Within optB86b-vdW, a 2D sheet of 1T-SnS2 (number of layers: 4) is found to have an E_vac − E_CBM of 5.4 eV. When SnS2 (P-3m1) is measured, the electron affinity is 4.16 eV (single crystal, 300 K, slight surface contamination, possible band bending, XPS and IPES).
Within HSE06@PBE, a 2D sheet of paraguanajuatite (Bi2Se3) (1 ML) is found to have an E_vac − E_CBM of 4.8 eV.
A sheet of Sn2S3Se (space group Pmc21) (1 layer) was studied in HSE03 (remark: doubtful), where its E_vac − E_CBM equals 5.2 eV.
Within DFT-PBEsol, the (110) surface plane of diamond (C) (8.8-Å-thick slab passivated with hydrogen) is found to have an E_vac − E_CBM of 1.0 eV.
Within DFT (LDA), a 2D sheet of MoSSe (space group P-3m1) (number of layers: 2) is found to have an E_vac − E_CBM of 4.8 eV.
Within r²SCAN+rVV10, the (110) surface of tetragonal LaVO4 (space group I41/amd) (10.5 Å film) is found to have an E_vac − E_CBM of 4.2 eV.
The (11-20) surface of CdHgZn3S5 (space group R3m) (7.8 Å film) was studied in DFT-PBEsol, where its E_vac − E_CBM equals 4.2 eV.
Within DFT-HSE06, a 2D sheet of Sb2SeTe2 (biaxially strained in-plane by +1.2%) is found to have an E_vac − E_CBM of 4.5 eV.
A 2D sheet of Ga2AlIn3S3Se3 (space group Cm) (1 ML) was studied in PBE0@PBE (remark: doubtful), where its E_vac − E_CBM equals 3.6 eV.
Within PBE+D3(BJ), the (11-20) surface plane of ordered Hg0.25Zn0.75S (space group P3m1) (7.7 Å thick) is found to have an E_vac − E_CBM of 4.0 eV.
Within DFT-PBE, the (110) surface of HfGeTe4 (space group Cmc21) (3.8 Å film) is found to have an E_vac − E_CBM of 3.8 eV.
The (010) surface plane of Nb2O5 (space group Pmmn) (19.5 Å thick) was studied in DFT-PBE, where its E_vac − E_CBM equals 4.5 eV. In the lab, Nb2O5 (phase not stated) shows an electron affinity of 4.33 eV.
The (010) surface plane of ordered Al0.5Ga0.5As (space group Cm) (6.0 Å thick) was studied in PBE+D3(BJ), where its E_vac − E_CBM equals 4.3 eV.
The (100) surface plane of RbCsSe (space group P4/nmm) (8.6 Å thick) was studied in HSE06@PBE, where its E_vac − E_CBM equals 1.6 eV.
The (10-10) surface plane of GaInS3 (space group R32) (7.4 Å thick) was studied in DFT-PBE, where its E_vac − E_CBM equals 5.0 eV.
Within r²SCAN+D3(BJ), a 2D sheet of BiSbTe3 (space group R3m) (number of layers: 3) (remark: doubtful) is found to have an E_vac − E_CBM of 4.2 eV.